Computed values

DFT-r2SCAN gives SrPd2Si2 in I4/mmm, no. 139 an a-axis resistivity at 300 K of 26 μΩ·cm and a resistivity ρc at T = 300 K of 19 μΩ·cm. DFT-r2SCAN gives Sc3AlO in Cmcm, no. 63 an a-axis resistivity at 300 K of 19 μΩ·cm, a resistivity ρb at T = 300 K of 150 μΩ·cm and a resistivity ρc at T = 300 K of 54 μΩ·cm. PBEsol + SOC predicts that Sr2NiCuSb2 in P-6m2, no. 187 has an a-axis resistivity at 300 K of 17 μΩ·cm and a resistivity ρc at T = 300 K of 480 μΩ·cm. DFT-PBEsol predicts that FeCo2Ge2 in Pmma, no. 51 has an a-axis resistivity at 300 K of 67 μΩ·cm, a resistivity ρb at T = 300 K of 13 μΩ·cm and a resistivity ρc at T = 300 K of 90 μΩ·cm. DFT-r2SCAN gives HfPdAs in P-62m, no. 189 an a-axis resistivity at 300 K of 160 μΩ·cm and a resistivity ρc at T = 300 K of 100 μΩ·cm. PBEsol + SOC gives Zr6Bi2P in P-62m, no. 189 an a-axis resistivity at 300 K of 220 μΩ·cm and a resistivity ρc at T = 300 K of 97 μΩ·cm. DFT-r2SCAN predicts that LiNi2P2 in I4/mmm, no. 139 has an a-axis resistivity at 300 K of 22 μΩ·cm and a resistivity ρc at T = 300 K of 19 μΩ·cm. DFT-r2SCAN predicts that PrPtSn in Pnma, no. 62 has an a-axis resistivity at 300 K of 80 μΩ·cm, a resistivity ρb at T = 300 K of 35 μΩ·cm and a resistivity ρc at T = 300 K of 70 μΩ·cm.